MACE-MPA-0 (machine-learned potential) run on AuRhO2 in No. 194 finished: shear modulus (Hill average) = 45.07 GPa, Young's modulus (Hill average) = 122.2 GPa, elastic constant C11 = 182.5 GPa, elastic constant C12 = 107.7 GPa, elastic constant C13 = 102.1 GPa, elastic constant C33 = 314.5 GPa